the reaction Co(CO)₃(NO)* → Co(CO)₃* + NO* on Si-terminated CoSi₂(111) whose surface already holds 3.6 CO per nm² (surface cell area 1.12 nm²) was studied in harmonic transition-state theory on RPBE//rev-vdW-DF2 (remark: the path may rise further; only an estimate, as no saddle converged; may be too fast, as any rise to the separated fragments isn't counted; the reactant is unbound in this method, so this means little), where its log10 of the forward rate constant in s⁻¹ at 200 °C equals 5.9, its log10 of the forward rate constant in s⁻¹ at 300 °C equals 7.0 and its log10 of the forward rate constant in s⁻¹ at 400 °C equals 7.9.

the splitting of surface-bound CH₃CH(CH₃)OH into surface-bound CH₃CH(CH₂)OH and H on the rhodium (111) surface already carrying 1.9 cyclopentadienyl ligands per square nanometer (surface cell area 1.57 nm²) was studied in optB88-vdW//rev-vdW-DF2 (remark: the same calculation in rev-vdW-DF2 missed its lab check on clean surfaces' barriers; any barrier to entering the layer is left out), where its ETS relative to the gas-phase reactant equals 0.01 eV.

Within ωB97X-D3(BJ), the product complex of the gas-phase ligand exchange RuHCl3 + SiH4 → RuH2Cl2 + SiH3Cl (singlet) is found to have a d(Si–Cl) for the bond formed by the reaction of 2.02 Å and a Mayer bond order of the Si–Cl bond formed in the reaction of 1.25.

A F–Zr defect pair (F_O–Zr_La) in hexagonal La₂O₃ (defect charge -1, S = 1/2, O position (6 × La, d_avg = 2.73 Å), ~C1 point symmetry) was studied in DD-PBE0 on HSE06 geometries (remark: the cell is far too small for this state), where its spin population summed over all F atoms equals 0.00 electrons, its spin population summed over all La atoms equals 0.54 electrons, its spin population summed over all O atoms equals 0.46 electrons and its spin population summed over all Zr atoms equals 0.00 electrons.

A surface Pd atom (bonded to 9 Pd, and to Si of the adsorbate; 0.1 Å above the adsorbate-free surface's top heavy atom) beside reacted SiHMe3 (split into C3H9Si (on Pd) and H (on Pd)) on clean Pd(111) surface (adsorbate coverage of 0.95 per nm²) was studied in PBEsol ΔSCF on r²SCAN+rVV10 geometries (remark: its lab check passed, but had no case like this; other products may be lower), where its Pd 3d5/2 binding energy (referenced to the Fermi level, calibrated to one measured line) equals 335.76 eV and its Pd 3d5/2 BE shift from the substrate signal equals 0.68 eV.

Within RPBE//rev-vdW-DF2, the reaction NiCp(NO)(g) + SiH4(g) → NiSi(s) + 4/5 CpH(g) + CO(g) + 3/5 H2(g) + NH3(g) (remark: this method missed its lab check, putting depositions too far uphill) is found to have an electronic reaction energy ΔEr of -2.61 eV, a Gibbs reaction energy at 200 °C, all gases at 1 bar each of -3.44 eV, a Gibbs reaction energy at 300 °C, all gases at 1 bar each of -3.64 eV and a Gibbs reaction energy at 400 °C, all gases at 1 bar each of -3.84 eV.

Within PBEsol ΔSCF on r²SCAN geometries, a Si atom (bonded to 3 O at 1.66 to 1.69 Å and 1 Ti at 2.87 Å; 1.1 Å from the defect's centre; 3.0 Å into the amorphous SiO2 from the electrode's outer plane) at an O vacancy (2.0 Å into the amorphous SiO2 from the electrode's outer plane) in a stack of a-HfO₂/a-SiO₂ capacitor with TiN(001) top and bottom electrodes and an extra 1.7 O atoms per nm² (remark: atoms' shifts narrowly missed their lab check; one small model of the interface; the stack has a lower, rebuilt form; the frozen core made Si's shifts 12% too large in test molecules) is found to have a XPS binding-energy shift of Si 2p from the same atom's defect-free value of -1.54 eV, a ΔEB^initial(Si 2p) vs. the same atom without the defect of -0.72 eV and a core-hole screening contribution to the Si 2p shift with respect to the same atom in the absence of the defect of -0.82 eV.

A free-standing 1.12 nm thick (100) film of TaC (Fm-3m) (5 atomic layers) was studied in RPBE on rescaled r²SCAN geometries (remark: not checked against measurements), where its excess energy with respect to bulk at 0 K equals 0.172 eV/atom and its (E − E_bulk)/A at 0 K (A the nominal surface area) equals 1.36 J/m^2.

Within r²SCAN, a regular Al-O bond near the interface of Al2O3 on Ge(001) (0.9 Å into the amorphous Al2O3 from interface 1, the upper (001) face of Ge against Al2O3, total charge 0, reaction: Al-O + HF → Al-F + H-O) (remark: one path at one site in one model; a route with other bond changes is lower; the end is hardly a minimum; only H's modes are counted, with one too many at the saddle; not checked against measurements) is found to have a ZPE correction to the forward barrier (H) of -0.059 eV, a ZPE(TS) − ZPE(initial state), D isotope of -0.042 eV, a ΔZPE of the reverse barrier with hydrogen of -0.045 eV, a zero-point shift of the backward barrier, ²H of -0.032 eV, a ΔZPE of reaction for H of -0.014 eV and a ΔE_ZPE (reaction, D) of -0.010 eV.

Within r²SCAN+rVV10//rev-vdW-DF2, an acac adlayer on the Al-terminated (101̄1) surface of Ni₂Al₃ (1.21 nm² cell, acac: acetylacetonate) (remark: not checked against measurements) is found to have an average formation energy per adsorbate at a coverage of 0.8 nm⁻², relative to gas-phase CH₄, H₂O and H₂ of 2.57 eV, an average formation energy per adsorbate at a coverage of 1.7 nm⁻², relative to gas-phase CH₄, H₂O and H₂ of 2.57 eV, an average formation energy per adsorbate at a coverage of 2.5 nm⁻², relative to gas-phase CH₄, H₂O and H₂ of 2.67 eV and an average formation energy per adsorbate at a coverage of 3.3 nm⁻², relative to gas-phase CH₄, H₂O and H₂ of 3.09 eV.

Within harmonic transition-state theory on RPBE//rev-vdW-DF2, the reaction Al(N(CH3)2)3* → Al(N(CH3)2)2* + N(CH3)2* on Al/Sc-terminated Al3Sc(111) precovered with 5.4 I per nm² (2.03 nm² cell) (remark: the surface itself rearranges; may be too fast, as any rise to the separated fragments isn't counted; the reactant is unbound in this method, so this means little) is found to have a log10 of the forward rate constant in s⁻¹ at 200 °C of 12.3, a log10 of the forward rate constant in s⁻¹ at 300 °C of 12.8 and a log10 of the forward rate constant in s⁻¹ at 400 °C of 13.1.

A loss peak (mostly the rock of CH3 bonded to C) in the infrared difference spectrum (after less before, reacting groups only, field normal to the surface, 20 cm-1 line width) of the step ZnEt* → Zn* + Et* (earlier: ZnEt2 dissociates at its bond to Et) on bare Ru(0001) (1.0 nm² cell) was studied in r²SCAN+rVV10 (remark: such values missed their lab check in r2SCAN+rVV10; the product may have lower forms), where its harmonic frequency equals 1144 cm-1.

A Mg–Li defect pair (Mg_Si–Liᵢ) in quartz (O₂Si) (P3₂21, #154) (charge 0, spin 1/2, about C1 symmetry, nucleus: Si with 4 O at 1.60 to 1.63 Å, 3.73 Å from the atom with the most spin) was studied in DD-PBE0 on HSE06 geometries (remark: the isotropic part lacks core polarization), where its A_iso(²⁹Si) equals 1.41 MHz and its axial spin-dipolar term b of the ²⁹Si A-tensor (A∥ = a_iso + 2b) equals -0.32 MHz.

Within r²SCAN, a Ga atom (bonded to 4 O and 1 H; to 5 O without the defect; 1.88 Å from the defect) at an O vacancy holding one H (charge +1; as H on metal; the missing O was bonded to 4 Ga; nearest metals Ga at 1.9 Å, Ga at 2.1 Å, Ga at 2.5 Å, Ga at 2.7 Å and Ga at 3.0 Å) in amorphous In-Ga oxide (In:Ga = 1:5) (remark: not checked against measurements; a learned potential made the glass; the structure isn't a minimum in HSE06; includes a lasting rearrangement of the glass; without the cell's charged background, about 0.2 eV higher per unit of positive charge; with the core hole its sign may differ) is found to have an initial-state ΔBE(Ga 1s) vs. the Ga mean in the defect-free film of 0.18 eV and a Ga 1s binding energy shift without final-state effects, relative to the same atom in the absence of the defect of 0.12 eV.

gaseous BF3(OH2) (name: aquatrifluoroboron) was studied in binary-encounter-Bethe (BEB) theory on G0W0 levels//ωB97X-D3(BJ) (remark: not checked against measurements), where its electron-impact ionisation rate coefficient for Maxwellian electrons at kT = 2 eV equals 1.7e-17 m³/s, its electron-impact ionisation rate coefficient for Maxwellian electrons at kT = 3 eV equals 3e-16 m³/s, its electron-impact ionisation rate coefficient for Maxwellian electrons at kT = 5 eV equals 3.6e-15 m³/s and its electron-impact ionisation rate coefficient for Maxwellian electrons at kT = 10 eV equals 3e-14 m³/s.

Within HSE06+D3(BJ)//r²SCAN+rVV10, a 2-atom Fe cluster on monolayer WS2 (lowest form found, unreacted with the surface) (remark: the same calculation in r2SCAN+rVV10 missed its lab check; rests on an intact structure that is metastable against reacting with the surface) is found to have a cluster binding energy per atom vs. separated adatoms on the surface (positive = bound) of 0.38 eV, a dissociation energy for loss of one atom as an isolated adatom of 0.76 eV and a per-atom atomization energy of the supported cluster, to free atoms and the bare surface of 1.16 eV.

An Ir-for-Hf substitution (Ir_Hf) in baddeleyite-type HfO₂ (charge +2, spin 3/2, about C1 symmetry, nucleus: Hf with 7 O at 2.02 to 2.40 Å, 3.39 Å from the atom with the most spin) was studied in PBEsol on HSE06 geometries (remark: the ground state is unsure), where its net spin within the atom's Voronoi cell equals 0.007 electrons.

A C atom (bonded to 2 H, N and C) of intact adsorbed HNEtMe on clean Mo(110) surface (adsorbate coverage of 0.89 per nm²) was studied in r²SCAN on r²SCAN+rVV10 geometries, where its ground-state Bader charge of C equals 0.36 e, its Bader charge of C with the core hole (hole charge included) equals -0.78 e and its gain in QTAIM electron population of the adsorbate due to the core hole (exaggerates the charge transfer) equals 0.40.

RuH₃Cl + SiH₄ → RuH₄ + SiH₃Cl (gas-phase ligand exchange) was studied in r²SCAN-D4//ωB97X-D3(BJ) (remark: not checked against measurements; a species has a lower, rearranged form; a species is a high-lying singlet, not what would really form), where its reaction enthalpy ΔHr (298 K) equals -18.4 kJ/mol.

Within r²SCAN on HSE06 geometries, a La–La defect pair (La_Zr–La_Zr) in ordered Hf₀.₅Zr₀.₅O₂ (Pc, #7) (polar orthorhombic phase, Hf and Zr in alternate (001) planes, charge -1, spin 1/2, about C1 symmetry, nucleus: O with 1 O at 2.06 Å, 1 Hf at 2.08 Å, 1 Zr at 2.12 Å and 1 La at 2.30 Å, with the most spin) (remark: this charge is never the stable one) is found to have a ¹⁷O quadrupole coupling constant of -7.87 MHz and a net spin within the atom's Voronoi cell of 0.486 electrons.

A Zn atom (bonded to 4 O; 3.87 Å from the defect) at an O vacancy (charge +2; the missing O was bonded to 1 Ga and 3 Zn; nearest metals Zn at 2.1 Å, Zn at 2.3 Å, Zn at 2.5 Å, Ga at 3.1 Å and Zn at 3.3 Å) in Ga-Zn-O in the amorphous phase (Ga:Zn at. ratio 1:2) was studied in HSE06 on r²SCAN geometries (remark: such values missed their lab check; a learned potential made the glass; includes a lasting rearrangement of the glass), where its ⁶⁷Zn NMR quadrupolar coupling parameter C_Q equals 23.8 MHz.

Within HISS, a vacant O site near the interface of amorphous Al₂O₃ on bixbyite-phase In₂O₃(001) (distance to interface 1 = 3.0 Å, in a-Al₂O₃, Al coordination number 3) (remark: one site in one model; shallow levels aren't counted; a lower structure may be missing) is found to have an equilibrium charge state at any Fermi energy within the band gap of bixbyite-phase In₂O₃ of 2 e.

Within ωB97M-V//ωB97X-D3(BJ), gaseous Ti(tBu)(OMe)3 (name: (tert-butyl)trimethoxotitanium) is found to have a cation relaxation energy (E_relaxed − E_neutral geometry) of -0.82 eV.

An O atom (bonded to 2 In and 1 Ga; 3.47 Å from the defect) at an O vacancy with one H 2.1 Å away (charge -1; as H on metal; the missing O was bonded to 2 In and 1 Ga; the metals nearest to the vacant site are Ga at 1.5 Å, In at 1.7 Å, In at 2.3 Å, Ga at 3.8 Å and In at 3.9 Å) in non-crystalline In–Ga–Zn oxide with [In]:[Ga]:[Zn] = 2:1:1 was studied in HSE06 on r²SCAN geometries (remark: such values missed their lab check; a learned potential made the glass; metals trap two of the electrons, and in HSE06 such forms are almost never as stable as charge +1), where its oxygen-17 quadrupolar coupling C_Q equals 5.59 MHz.

Within r²SCAN on HSE06 geometries, La on Zr's site next to N on O's site in monoclinic ZrO2 (P21/c) (charge -1, spin 1/2, on the O site with 4 Zr at a mean 2.21 Å, about C1 symmetry, nucleus: Zr with 6 O at 2.06 to 2.26 Å and 1 N at 2.28 Å, 2.28 Å from the atom with the most spin) (remark: this charge is never the stable one) is found to have a quadrupole interaction constant eQV_zz/h for zirconium-91 of -17.7 MHz and a net spin within the atom's Voronoi cell of -0.006 electrons.

Within DD-r²SCAN, a Zn–H defect pair (Zn_Al–Hᵢ) in corundum (Al₂O₃) (most favourable atomic arrangement for each defect charge) (remark: not checked against measurements) is found to have a charge-state +2 relaxation volume, Fermi level pinned to the valence band edge of 10.9 Å³ and a relaxation volume of the defect with charge +2, electron chemical potential at the CBM of 27.0 Å³.

Within r²SCAN+rVV10, Hf₀.₇₅Zr₀.₂₅O₂ (Pbcn, SG 60) with calcium at 3.12% of cation sites, charge neutrality being kept by oxygen vacancies at 1.56% of oxygen sites (zero pressure, one Hf₂₃Zr₈CaO₆₃ SQS) is found to have a cell volume per cation of 36.39 Å³.

The band of the antisymmetric C-H stretch of CH3 bonded to Si (2 modes per cell) at the reacting site after the step SiH3CH3(g) → SiH2CH3* + H* (at the two atoms of one dimer (bare Si and bare Si)) on clean (001) surface of Si₀.₂₅Ge₀.₇₅, 2×1-reconstructed (cell area 2.5 nm²) was studied in r²SCAN+rVV10 (remark: the product may have lower forms), where its ω_harm (lowest mode of the band) equals 3096 cm-1 and its harmonic wavenumber of the highest mode in the band equals 3105 cm-1.

An O atom (bonded to 1 Ga and 3 Zn; 2.86 Å from the defect) at an O vacancy holding two H (charge +2; as one H on metal and a hydroxyl; the missing O was bonded to 1 Ga and 3 Zn; nearest metals Ga at 1.7 Å, Zn at 2.1 Å, Zn at 2.1 Å, Zn at 2.3 Å and Zn at 3.4 Å) in Ga-Zn-O in the amorphous phase (Ga:Zn at. ratio 1:5) was studied in r²SCAN (remark: not checked against measurements; a learned potential made the glass; without the cell's charged background, about 0.2 eV higher per unit of positive charge; with the core hole its sign may differ), where its initial-state ΔBE(O 1s) vs. the O mean in the defect-free film equals 0.13 eV and its O 1s binding energy shift without final-state effects, relative to the same atom in the absence of the defect equals 0.25 eV.

The reaction H2O(g) → OH* + H* (dissociative adsorption; OH goes to the In atom and H to the P atom) at two bonded surface atoms (bare In and bare P) on bare InP(111)A(2×2) slab (1.80 nm² surface cell) was studied in r²SCAN+rVV10 (remark: this method missed its lab check on barriers), where its Ea (relative to the adsorbed state) equals 1.10 eV, its apparent barrier referenced to separated reactants equals 0.54 eV and its reverse activation energy equals 0.87 eV.

An Ir-for-Ga substitution (Ir_Ga) in monoclinic Ga₂O₃ (at the Ga site with 6 O neighbors (average distance 2.00 Å), spin moment 2 μB in the +2 charge state and 1 μB in the +1 charge state) was studied in HSE06 (remark: such values missed their lab check), where its emission FWHM at 0 K for electron capture in charge state +2 equals 0.51 eV.

An In atom (with a share of the trapped electrons; neighbours O at 2.07, 2.10 and 2.19 Å; nearest metal In at 2.66 Å; 1.47 Å from the defect) at an O vacancy (charge 0; the missing O was bonded to 3 In; nearest metals In at 1.5 Å, In at 2.3 Å, In at 2.8 Å, In at 3.8 Å and In at 3.9 Å) in amorphous In-Ga-Zn oxide (In:Ga:Zn = 4:1:1) was studied in LAK on r²SCAN geometries (remark: such values missed their lab check, which had only other elements; a learned potential made the glass; includes a lasting rearrangement of the glass), where its ¹¹⁵In nuclear quadrupole coupling constant (C_Q) equals -460 MHz and its EFG asymmetry parameter η equals 0.29.